Simulation summary

According to r²SCAN, ZrIrCu2 [I4/mmm] has a mean Bader basin volume (Zr) of 12.1 Å³, a mean Bader basin volume (Ir) of 20.4 Å³ and a mean Bader basin volume (Cu) of 12.8 Å³. According to r²SCAN, LaPt₄Cu intermetallic [P6̄m2, hexagonal] has a mean Bader basin volume (La) of 20.3 Å³, a mean Bader basin volume (Pt) of 19.1 Å³ and a mean Bader basin volume (Cu) of 12.0 Å³.